{"compound": "Zr2Ag3", "space_group": "I4/mmm", "system": "(110) surface, 7.1 Å film", "method": "LDA", "average DOS within approximately ±0.2 eV of the Fermi level [states/eV per atom]": 0.976}
{"compound": "Mg3Ga2Al", "system": "(010)-oriented film, ~7 Å slab cut parallel to {001} of the tetragonal parent structure, with Cd occupying the outermost Mg sites", "method": "HSE12+SOC", "average DOS within approximately ±0.2 eV of the Fermi level [states/eV per atom]": 0.345}
{"compound": "NbPdGa (1 1 0) surface", "space_group": "I4mm, tetragonal", "system": "12.3 Å thick film", "method": "PBEsol", "average DOS within approximately ±0.2 eV of the Fermi level [states/eV per atom]": 0.575}
{"compound": "VHfNbC3 (11-20) surface", "space_group": "P3m1, trigonal", "system": "6.2 Å thick film", "method": "HSE12s", "average DOS within approximately ±0.2 eV of the Fermi level [states/eV per atom]": 0.327}